Computed values

Task: estimate the r²SCAN+U result for Ni2Mn3O8 (space group C2/m, No. 12) (remark: without scattering by spins).
Answer: BTE-calculated LTC along the a axis at 300 K using r2SCAN+U 17.43 W m⁻¹ K⁻¹, b-axis lattice thermal conductivity κl at T = 300 K from Boltzmann transport theory at the r²SCAN+U level 32.39 W m⁻¹ K⁻¹, phonon thermal conductivity in the c direction at 300 K from the BTE with r2SCAN+U force constants 32.86 W m⁻¹ K⁻¹, lattice thermal conductivity along the most conductive direction at 300 K (BTE, r2SCAN+U) 33.86 W m⁻¹ K⁻¹ and κl,avg (300 K, isotopically pure, BTE, r²SCAN+U) 28.21 W m⁻¹ K⁻¹

Q: What does r²SCAN+U give for BaY2NiO5 (space group Immm, No. 71) (remark: without scattering by spins)?
A: The BTE-calculated LTC along the a axis at 300 K using r2SCAN+U is 3.98 W m⁻¹ K⁻¹, the b-axis lattice thermal conductivity κl at T = 300 K from Boltzmann transport theory at the r²SCAN+U level is 3.38 W m⁻¹ K⁻¹, the phonon thermal conductivity in the c direction at 300 K from the BTE with r2SCAN+U force constants is 2.67 W m⁻¹ K⁻¹, the lattice thermal conductivity along the most conductive direction at 300 K (BTE, r2SCAN+U) is 3.98 W m⁻¹ K⁻¹ and the κl,avg (300 K, isotopically pure, BTE, r²SCAN+U) is 3.35 W m⁻¹ K⁻¹.

Task: estimate the r²SCAN+U result for GaCrTeO6 (space group P42nm) (remark: without scattering by spins).
Answer: BTE-calculated LTC along the a axis at 300 K using r2SCAN+U 25.79 W m⁻¹ K⁻¹, b-axis lattice thermal conductivity κl at T = 300 K from Boltzmann transport theory at the r²SCAN+U level 25.79 W m⁻¹ K⁻¹, phonon thermal conductivity in the c direction at 300 K from the BTE with r2SCAN+U force constants 29.22 W m⁻¹ K⁻¹, lattice thermal conductivity along the most conductive direction at 300 K (BTE, r2SCAN+U) 29.22 W m⁻¹ K⁻¹ and κl,avg (300 K, isotopically pure, BTE, r²SCAN+U) 27.67 W m⁻¹ K⁻¹

Q: What does r²SCAN+U give for CuAu2RuO4 (space group P2/m) (remark: without scattering by electrons or spins; metallic, and in good metals electrons carry most of the heat; the lattice part leaves out scattering by electrons, so may be too high)?
A: The BTE-calculated LTC along the a axis at 300 K using r2SCAN+U is 3.92 W m⁻¹ K⁻¹, the b-axis lattice thermal conductivity κl at T = 300 K from Boltzmann transport theory at the r²SCAN+U level is 6.53 W m⁻¹ K⁻¹, the phonon thermal conductivity in the c direction at 300 K from the BTE with r2SCAN+U force constants is 9.77 W m⁻¹ K⁻¹, the lattice thermal conductivity along the most conductive direction at 300 K (BTE, r2SCAN+U) is 10.09 W m⁻¹ K⁻¹ and the κl,avg (300 K, isotopically pure, BTE, r²SCAN+U) is 6.90 W m⁻¹ K⁻¹.

Q: What does r²SCAN+U give for PbMn2O6 (space group P-31m, No. 162) (remark: without scattering by spins)?
A: The BTE-calculated LTC along the a axis at 300 K using r2SCAN+U is 19.14 W m⁻¹ K⁻¹, the b-axis lattice thermal conductivity κl at T = 300 K from Boltzmann transport theory at the r²SCAN+U level is 19.14 W m⁻¹ K⁻¹, the phonon thermal conductivity in the c direction at 300 K from the BTE with r2SCAN+U force constants is 17.02 W m⁻¹ K⁻¹, the lattice thermal conductivity along the most conductive direction at 300 K (BTE, r2SCAN+U) is 19.14 W m⁻¹ K⁻¹ and the κl,avg (300 K, isotopically pure, BTE, r²SCAN+U) is 18.51 W m⁻¹ K⁻¹.

Q: What does r²SCAN+U give for Cr2SiO4 (chromous orthosilicate) (space group Fddd, No. 70) (remark: without scattering by spins)?
A: The BTE-calculated LTC along the a axis at 300 K using r2SCAN+U is 14.47 W m⁻¹ K⁻¹, the b-axis lattice thermal conductivity κl at T = 300 K from Boltzmann transport theory at the r²SCAN+U level is 6.75 W m⁻¹ K⁻¹, the phonon thermal conductivity in the c direction at 300 K from the BTE with r2SCAN+U force constants is 20.98 W m⁻¹ K⁻¹, the lattice thermal conductivity along the most conductive direction at 300 K (BTE, r2SCAN+U) is 20.98 W m⁻¹ K⁻¹ and the κl,avg (300 K, isotopically pure, BTE, r²SCAN+U) is 14.15 W m⁻¹ K⁻¹.

Q: What does r²SCAN+U give for MnFe3O5 (space group Cmcm, No. 63) (remark: without scattering by spins)?
A: The BTE-calculated LTC along the a axis at 300 K using r2SCAN+U is 6.96 W m⁻¹ K⁻¹, the b-axis lattice thermal conductivity κl at T = 300 K from Boltzmann transport theory at the r²SCAN+U level is 4.74 W m⁻¹ K⁻¹, the phonon thermal conductivity in the c direction at 300 K from the BTE with r2SCAN+U force constants is 3.74 W m⁻¹ K⁻¹, the lattice thermal conductivity along the most conductive direction at 300 K (BTE, r2SCAN+U) is 6.96 W m⁻¹ K⁻¹ and the κl,avg (300 K, isotopically pure, BTE, r²SCAN+U) is 5.15 W m⁻¹ K⁻¹.

Q: What does r²SCAN+U give for GdCrTeO6 (space group P-31c, No. 163) (remark: without scattering by spins)?
A: The BTE-calculated LTC along the a axis at 300 K using r2SCAN+U is 10.91 W m⁻¹ K⁻¹, the b-axis lattice thermal conductivity κl at T = 300 K from Boltzmann transport theory at the r²SCAN+U level is 10.91 W m⁻¹ K⁻¹, the phonon thermal conductivity in the c direction at 300 K from the BTE with r2SCAN+U force constants is 8.90 W m⁻¹ K⁻¹, the lattice thermal conductivity along the most conductive direction at 300 K (BTE, r2SCAN+U) is 10.91 W m⁻¹ K⁻¹ and the κl,avg (300 K, isotopically pure, BTE, r²SCAN+U) is 10.41 W m⁻¹ K⁻¹.

Task: estimate the r²SCAN+U result for BaFe(PO4)F2 (space group P2_1/c, No. 14) (remark: without scattering by spins).
Answer: BTE-calculated LTC along the a axis at 300 K using r2SCAN+U 2.31 W m⁻¹ K⁻¹, b-axis lattice thermal conductivity κl at T = 300 K from Boltzmann transport theory at the r²SCAN+U level 1.39 W m⁻¹ K⁻¹, phonon thermal conductivity in the c direction at 300 K from the BTE with r2SCAN+U force constants 2.33 W m⁻¹ K⁻¹, lattice thermal conductivity along the most conductive direction at 300 K (BTE, r2SCAN+U) 2.52 W m⁻¹ K⁻¹ and κl,avg (300 K, isotopically pure, BTE, r²SCAN+U) 1.90 W m⁻¹ K⁻¹

Task: estimate the r²SCAN+U result for CrO2 (space group Pnma) (remark: without scattering by electrons or spins).
Answer: BTE-calculated LTC along the a axis at 300 K using r2SCAN+U 17.59 W m⁻¹ K⁻¹, b-axis lattice thermal conductivity κl at T = 300 K from Boltzmann transport theory at the r²SCAN+U level 40.77 W m⁻¹ K⁻¹, phonon thermal conductivity in the c direction at 300 K from the BTE with r2SCAN+U force constants 13.75 W m⁻¹ K⁻¹, lattice thermal conductivity along the most conductive direction at 300 K (BTE, r2SCAN+U) 40.77 W m⁻¹ K⁻¹ and κl,avg (300 K, isotopically pure, BTE, r²SCAN+U) 24.16 W m⁻¹ K⁻¹

Q: What does r²SCAN+U+rVV10 give for MoBr3 (space group P63/mcm) (remark: without scattering by spins)?
A: The BTE-calculated LTC along the a axis at 300 K using r2SCAN+U is 0.56 W m⁻¹ K⁻¹, the b-axis lattice thermal conductivity κl at T = 300 K from Boltzmann transport theory at the r²SCAN+U level is 0.56 W m⁻¹ K⁻¹, the phonon thermal conductivity in the c direction at 300 K from the BTE with r2SCAN+U force constants is 10.84 W m⁻¹ K⁻¹, the κl,avg (300 K, isotopically pure, BTE, r²SCAN+U) is 4.21 W m⁻¹ K⁻¹ and the lattice thermal conductivity along the most conductive direction at 300 K (BTE, r2SCAN+U) is 10.84 W m⁻¹ K⁻¹.

Q: What does r²SCAN+U give for NaCrSi2O6 (space group C2/c) (remark: without scattering by spins)?
A: The BTE-calculated LTC along the a axis at 300 K using r2SCAN+U is 7.76 W m⁻¹ K⁻¹, the b-axis lattice thermal conductivity κl at T = 300 K from Boltzmann transport theory at the r²SCAN+U level is 8.29 W m⁻¹ K⁻¹, the phonon thermal conductivity in the c direction at 300 K from the BTE with r2SCAN+U force constants is 12.15 W m⁻¹ K⁻¹, the lattice thermal conductivity along the most conductive direction at 300 K (BTE, r2SCAN+U) is 12.23 W m⁻¹ K⁻¹ and the κl,avg (300 K, isotopically pure, BTE, r²SCAN+U) is 9.40 W m⁻¹ K⁻¹.